Compound & Space group & Case & Functional & Remark & Result \\
\hline
ScNiGe & Pnma & (010) surface, 8.1 Å film & SCAN+rVV10 & - & density of states within about 0.2 eV of the Fermi level 0.333 states/eV per atom \\
Hf$_2$ZrTiO$_8$ & Imm2 & - & hybrid DFT (HSE06) & doubtful: it includes the strain energy of another functional's geometry & energy of mixing from Hf3TiO8 and Zr3TiO8 in the Immm structure 1.361 meV/atom \\